First-principles data

amorphous multicomponent oxide with In, Ga and Zn cations in a mole ratio of 4:1:1, O atom (bonded to 2 Ga and 2 Zn at 1.83 to 2.41 Å), melt-quench model no. 5, without defects by r2SCAN meta-GGA (remark: such values missed their lab check; a learned potential made the glass) => NQCC C_Q for ¹⁷O -3.96 MHz, η (EFG) 0.69
monoclinic HfO2, Cu-Mg pair (Cu_i–Mg_Hf), defect charge +2, electron spin 1/2, point symmetry ~C1 by HSE06 hybrid DFT => net spin magnetization summed over all Cu sites 0.00 electrons, net spin magnetization summed over all Hf sites -0.03 electrons, net spin magnetization summed over all Mg sites 0.00 electrons, net spin magnetization summed over all O sites 1.03 electrons
HfZrO4 (Pc), Al on Zr's site next to W on Hf's site, polar orthorhombic phase, Hf and Zr in alternate (001) planes, charge -2, spin 3/2, about C1 symmetry, nucleus: Zr with 7 O at 2.02 to 2.41 Å, 3.06 Å from the atom with the most spin by DD-PBE0 on HSE06 geometries (remark: hardly checked against measurements for such a metal; the isotropic part is numerically unsure by about 3 MHz; the isotropic part lacks core polarization) => a_iso(⁹¹Zr) 5.26 MHz
Ir(111) with no preadsorbed species, band of the bend of SiH bonded to three Ir (the higher in wavenumber of 2 such; one mode per cell) at the reacting site after the step SiH3* → SiH2* + H* (earlier: SiH4 dissociates at its bond to H), 1.0 nm² supercell by rev-vdW-DF2 (remark: such values missed their lab check in r2SCAN+rVV10; one H had left the Si atom beforehand, which the equation doesn't show; the product may have lower forms) => harmonic frequency 559 cm^-1
bare (0001) surface of α-quartz SiO2, capped by siloxane (Si–O–Si) bridges, etch step (*O)4Si + H2O(g) → (*O)3Si(OH) + *OH (H2O breaking the Si-O back bond), 1.44 nm² supercell by RPBE//r2SCAN+rVV10 (remark: r2SCAN+rVV10 missed its lab check on barriers; a higher saddle may lie on the way; any barrier to the etchant's arrival is left out) => reverse barrier 0.66 eV
N on O's site near the interface of amorphous HfO2 on amorphous InGa3Zn2O8, 2.3 Å into the amorphous InGa3Zn2O8 from interface 1, at a site bonded to 2 Ga + 1 In by HSE06 hybrid DFT (remark: one site in one model; the glass itself may hold the carrier; includes a wider rearrangement of the stack; not converged with the cell's size; its depth differs with its charge; this method missed its lab check; includes rebonding) => 1D configuration coordinate offset ΔQ, charge states +4/+1 34.9 amu^½ Å
F at the Σ5 (001) twist grain boundary in fcc Cu, solute concentration at the boundary of 1 atom/0.64 nm² by r2SCAN meta-GGA (remark: this method missed its lab check) => energy change on moving the solute from a substitutional site in bulk Cu to the most stable segregation site -0.75 eV
zincite (ZnO), Li-N pair (Li_i–N_O), charge +1, spin 1/2, about Cs symmetry, nucleus: Li with 3 O at 1.92 to 1.94 Å and 6 Zn at 2.38 to 2.48 Å, part of the defect, 2.45 Å from the atom with the most spin by r2SCAN on HSE06 geometries => ⁷Li Fermi contact coupling A_iso -2.13 MHz, lithium-7 axial hyperfine parameter (A∥ − a_iso)/2 1.31 MHz, quadrupole coupling constant χ(⁷Li) -0.17 MHz, ∫(ρ↑ − ρ↓) dV over the atom's Voronoi cell -0.001 electrons
(11-20) surface of α-AlF3, reaction Al* + 3 F* + 2 pyridine(g) → Al vacancy + AlF3(py)2(g) (py = pyridine) at a top Al atom (originally bonded to 5 F), surface unit cell of 1.39 nm² by r2SCAN+rVV10 (remark: not checked against measurements) => energy change of the overall reaction per etched atom 1.38 eV
cubic AlAs (F-43m, cubic), Cu_i at the Al core of the perfect 60° dislocation, Burgers vector 1/2⟨110⟩, line along ⟨110⟩, glide plane (111), core structure: glide set, with a 5/7 ring and a single period, one defect per 16.1 Å of line by r2SCAN meta-GGA => dNN(Cu) at the dislocation core, q = -1 2.40 Å, Loewdin partial charge of the copper atom at the dislocation core, for overall defect charge -1 0.71 e, distance r from the core center, most stable site, charge state -1 1.1 Å, excess Voronoi volume, in the undecorated dislocation core, of the lowest-energy site for defect charge -1 8.1 %
trigonal Al3Cu2 (P-3m1, trigonal), isolated [10-10] wire in vacuum, 0.62 nm in diameter,, Al9Cu6 per period, 15 atoms in total by RPBE on rescaled r2SCAN geometries (remark: this method missed its lab check on elements' work functions; run without spin, though it may be magnetic) => work function Φ 4.23 eV
β-Ga2O3 (C2/m, monoclinic), vacancy-C pair (V_O–C_O), at O sites with 4 Ga neighbors (average 2.01 Å) and 3 Ga neighbors (average 1.87 Å), spin moment 1 μB in the +3 charge state and 0 μB in the +2 charge state by HSE06 + one-dimensional multiphonon theory (remark: one charge is never the lowest (negative U); the pair isn't bound at some charges; the host also self-traps holes; the repulsion is overstated; such values missed their lab check badly, and real capture can be far faster) => hole trapping cross-section at 300 K, direct multiphonon mechanism, trap charge +2 before capture 3.9e-23 cm², hole trapping cross-section at 450 K, direct multiphonon mechanism, trap charge +2 before capture 5.4e-22 cm², direct multiphonon hole capture coefficient at 300 K for the defect in charge state +2 2.4e-16 cm³/s, activation energy of the hole capture cross section near 300 K for charge state +2 0.18 eV
clean InP(110) surface, C atom (bonded to 3 H and C; one of 2 alike) of intact adsorbed iPrOH, adsorbate coverage of 0.68 per nm² by r2SCAN ΔSCF on r2SCAN+rVV10 geometries (remark: its lab check passed, but had no case like this) => C 1s binding energy (referenced to the vacuum level of the adsorbate-free surface, calibrated to one measured line) 290.00 eV
uncoated rutile-phase SnO2(110), ordered monolayer of the amine C10H6F17N (R-NH2 → RNH2*, R = 1H,1H,2H,2H-perfluorodecyl), surface density 2.33 molecules per nm², 1 in each cell by optB88-vdW on rev-vdW-DF2 geometries (remark: this kind of calculation missed its lab check; sensitive to the slab's thickness; such changes were mostly too negative) => ΔΦ (vacuum level shift, no band bending) -1.42 eV
α-Al2O3, H-Zr pair (H_i–Zr_Al), charge -2, spin 1, about C3 symmetry, nucleus: H with 1 Al at 1.61 Å and 1 Zr at 1.78 Å, part of the defect, 1.78 Å from the atom with the most spin by DD-PBE0 on HSE06 geometries => ¹H isotropic hyperfine coupling constant -16.8 MHz, ¹H anisotropic hyperfine constant b (A∥ = a + 2b) 5.39 MHz, ∫(ρ↑ − ρ↓) dV over the atom's Voronoi cell 0.127 electrons
cubic AlGa7As8 (F-43m, cubic), Co substituting for Ga (Co_Ga), ordered compound, not a random alloy, Wyckoff site 4a, 4 × As at d_avg = 2.46 Å by DD-RSH-CAM (remark: this charge state isn't settled) => d_min(Co–As), q = -1 2.46 Å, off-center displacement of Co (charge state -1) 0.03 Å